Formula  Symmetry  Case  Theory  IP [eV]
FeZrSbO6  P21/c, monoclinic  (021) surface  r2SCAN  6.56